Simulation summary

Ag2HgBr2I2 in P2, neutral Hg interstitial, 28-atom cell by r2SCAN (remark: doubtful) → theoretical largest spacing between adjacent energy levels near the Fermi level 1.128 eV
NbPtS3Se in Pm by rev-vdW-DF2 → density of states N(E) averaged over approximately EF ± 0.4 eV 0.402 states/eV per atom
Z phase (NbCrN), point defect P_N, site fraction 1/8 by r2SCAN → density of states N(E) averaged over approximately EF ± 0.4 eV 0.380 states/eV per atom
Al2SnWO8 in Cm, point defect Bi_Sn, site fraction 1/4 by optB88-vdW (remark: doubtful: it includes the strain energy of another functional's geometry) → ΔE_sub 2.76 eV
Ir3Sn4, (10-11) surface slab, t ≈ 7 Å, outermost Sn atoms replaced with Si by r2SCAN → theoretical band-gap energy 0.00 eV
Y8BiTe4Se3 in R-3m, neutral point defect Se_i, supercell size: 32 atoms, reference: pure elements by PET-MAD-S 1.6 (machine-learned potential) → formation energy E_f 0.80 eV
ordered Hf0.75Ti0.25N in P4/mmm, point defect C_N (next to 2 Hf and 4 Ti), site fraction 1/16 by r2SCAN → density of states N(E) averaged over approximately EF ± 0.4 eV 0.327 states/eV per atom
B31 nickel monosilicide (001), t_film = 13.8 Å by r²SCAN+rVV10 → WF 4.57 eV [experimental value: NiSi (Pnma): work function 4.82 eV]
ScZr3Pd12 in P4/mmm by r²SCAN+rVV10 → density of states N(E) averaged over approximately EF ± 0.4 eV 0.100 states/eV per atom
haydeeite (MgH6Cu3O6Cl2) by N12 → largest single-site spin moment (m_max) 0.580 μ_B
MgNiP in P4/nmm, point defect Ca_Mg, site fraction 1/16 by rev-vdW-DF2 (remark: doubtful: it includes the strain energy of another functional's geometry) → ΔE_sub -0.53 eV
OsInO4 in P21/c by SCAN+rVV10 → density of states N(E) averaged over approximately EF ± 0.4 eV 0.322 states/eV per atom, spin polarization near the Fermi level -11.48 %, largest single-site spin moment (m_max) 1.474 μ_B